formula  symmetry  theory  electrons per atom (filled shells, Pa 6d)  band centre from the Fermi level (filled shells, Pa 6d) [eV]  electrons per atom (filled shells, Pa 5f)  band centre from the Fermi level (filled shells, Pa 5f) [eV]  electrons per atom (filled shells, Pt 5d)  band centre from the Fermi level (filled shells, Pt 5d) [eV]
LiPaPt6  P4/mmm  r2SCAN  3.4  -4.19  1.7  -2.76  8.9  -3.30